Calculated properties

Zr₃Ag₅ (110) surface (P4/mmm), 9.4 Å slab by r2SCAN → work function 4.15 eV
ZrIrGa₂ (110) surface (Cmcm), 7.7 Å slab by HSE06 → work function 3.48 eV